Calculated properties

Calculations on monoclinic La3InSn3(100) surface (C2/m) (film thickness 11.4 Å) with r2SCAN+D3(BJ) yield a work function Φ of 3.10 eV.
Calculations on tetragonal TiPd4(110) surface (I4/m) (film thickness 13.1 Å) with vdW-DF-cx yield a work function Φ of 4.37 eV.
Calculations on hexagonal SrCuGe(11-20) surface (P-6m2) (film thickness 6.2 Å) with DFT-HSE06 (remark: doubtful) yield a work function Φ of 3.00 eV.
With DFT-r2SCAN, we obtain for the (101) surface of VIr3In2 (P4/mmm) (8.4 Å film) a work function Φ of 4.25 eV.
Calculations on hexagonal CaPt6B2(10-11) surface (P6/mmm) (film thickness 3.6 Å) with DFT-PBEsol yield a work function Φ of 4.99 eV.
With DFT-HSE06, we obtain for trigonal Fe5Sn(10-10) surface (P-3m1) (film thickness 3.5 Å) a work function Φ of 3.57 eV.
Calculations on the (100) surface of Ba2IrO4 (I4/mmm) (10.0 Å film) with DFT (LDA) yield a work function Φ of 3.13 eV.
With DFT-PBEsol, we obtain for monoclinic Sc6Te3SeS2(010) surface (C2/m) (film thickness 5.8 Å) a work function Φ of 3.19 eV.
Calculations on cubic MgPtPdAl(110) surface (F-43m) (film thickness 13.1 Å) with DFT-PBEsol yield a work function Φ of 4.49 eV.
Calculations on a (001) film of LiYbO2 (about 7 Å thick, with Y for the outermost Yb) with DFT-HSE06 yield a work function Φ of 4.78 eV.
Calculations on the (110) surface of VPd2Cu (P4/mmm) (3.8 Å film) with DFT-r2SCAN yield a work function Φ of 4.68 eV.
With DFT-HSE06, we obtain for tetragonal ordered Mg0.5Zn0.5La(110) surface (P4/mmm) (film thickness 10.7 Å) a work function Φ of 2.79 eV.
Calculations on tetragonal In5N2P2Sb(100) surface (I-4m2) (film thickness 5.9 Å) with DFT (LDA) yield a work function Φ of 4.66 eV.
Calculations on hexagonal CaLaPd4Ga2(11-20) surface (P-6m2) (film thickness 8.7 Å) with DFT-HSE06 yield a work function Φ of 3.54 eV.
Calculations on the (010) surface of CoPTe (P21/c) (11.5 Å film) with OFR2 yield a work function Φ of 4.72 eV.
With EV93, we obtain for monoclinic MnAu2Ag6(001) surface (C2/m) (film thickness 6.0 Å) a work function Φ of 3.76 eV.